Calculated properties

We ran r²SCAN on the fluorine-arsenic pair (F$_\text{O}$–As$_\text{Si}$) in low quartz (SiO$_{2}$) (net charge 0 e) and found that its O Bader charge (one atom, 1.5 Å from the defect center) is -1.39 e, its O Bader charge (one atom, 1.7 Å from the defect center) is -1.39 e, its O Bader charge (one atom, 1.8 Å from the defect center) is -1.38 e, its Si Bader charge (one atom, 2.9 Å from the defect center) is 3.24 e, its Si Bader charge (one atom, 3.1 Å from the defect center) is 3.23 e and its O Bader charge (one atom, 3.2 Å from the defect center) is -1.61 e.